DFT results

Calculations on a sheet of In2Po5 with PBEsol yield an IP of 4.58 eV.

With PBEsol, we obtain for InGa3Al2N6 (space group C2) a calculated maximum bandgap in the neighbourhood of the Fermi energy of 1.808 eV and a calculated energy separation between the highest filled and lowest empty states of 1.808 eV.

With PBEsol, we obtain for a neutral scandium antisite on the molybdenum site (Sc_{Mo}) in CaSc2MoO6 (space group R3) (40-site supercell) a net μ_spin per cell of 5 μB and a maximum local spin moment of 0.924 μB.

With r2SCAN, we obtain for oxygen replacing sulfur (O_{S}) (4-fold site) in Chevrel-phase Mo3S4 (site fraction 1/16) a ΔE_sub of -0.68 eV.